Calculated properties

crystal & symmetry & functional & enthalpy of formation [eV atom⁻¹] \\
\hline
BaHfSnTe5 & P1 & r2SCAN & -0.9 \\